Q: What does B1WC give for Cs₂CdNiF₆ (space group Fm3̄m, No. 225) (remark: not the ground state)?
A: The calculated band gap is 4.52 eV.